Computed values

Compound & Space group & Case & experiment & Method & Result \\
\hline
CsHg$_2$O$_2$ & No. 2 & - & - & SCAN & density 6.99 g/cm³ \\
ScCr$_2$Co & No. 51 & - & - & DFT (r2SCAN) & density 5.98 g/cm³; energy above competing phases 77 meV/atom; cohesive energy 4.00 eV/atom; states at Fermi level 0.28 per eV per atom \\
AgHg$_3$Si$_2$OF$_{13}$ & No. 160 & - & - & DFT (r2SCAN) & density 6.93 g/cm³; cohesive energy 3.66 eV/atom \\
Cu$_4$VO$_4$ & No. 50 & - & - & r2SCAN+U & density 6.29 g/cm³; energy above competing phases 87 meV/atom \\
ordered Ta$_{0.5}$Nb$_{0.5}$Os$_4$ & No. 83 & - & - & DFT (r2SCAN) & density 20.10 g/cm³; energy above competing phases 121 meV/atom; cohesive energy 7.88 eV/atom; states at Fermi level 0.78 per eV per atom \\
Mn$_{13}$Pd$_7$Si & No. 44 & - & - & DFT (r2SCAN) & density 8.06 g/cm³; energy above competing phases 53 meV/atom; cohesive energy 3.95 eV/atom; states at Fermi level 0.64 per eV per atom \\
ZrTaV$_2$Se$_6$ & No. 146 & - & - & r2SCAN+rVV10 & density 6.69 g/cm³; energy above competing phases 52 meV/atom; cohesive energy 5.19 eV/atom; states at Fermi level 0.20 per eV per atom \\
Ni$_3$IrSb$_8$ & No. 10 & - & - & DFT (r2SCAN) & density 8.61 g/cm³; energy above competing phases 29 meV/atom; cohesive energy 3.70 eV/atom; states at Fermi level 0.35 per eV per atom \\
Ba$_3$Y$_2$P$_4$ & No. 63 & - & - & DFT (r2SCAN) & density 4.15 g/cm³; energy above competing phases 112 meV/atom; cohesive energy 4.51 eV/atom \\
CdPo (cadmium polonide) & No. 186 & - & CdPo (sphalerite, F-43m): density 7.2 g/cm³ & DFT-PBEsol & density 7.13 g/cm³; energy above competing phases 5 meV/atom; states at Fermi level 0.00 per eV per atom \\
Ag$_3$Al & No. 51 & nonmagnetic calculation & Ag3Al (Mn type (cP20), P4332): density 8.7 g/cm³ & DFT (r2SCAN) & density 8.72 g/cm³; cohesive energy 3.07 eV/atom; states at Fermi level 0.275 per eV per atom \\
GaTaO$_2$ & No. 25 & - & - & DFT (r2SCAN) & density 7.83 g/cm³; energy above competing phases 42 meV/atom; cohesive energy 6.28 eV/atom; states at Fermi level 0.08 per eV per atom \\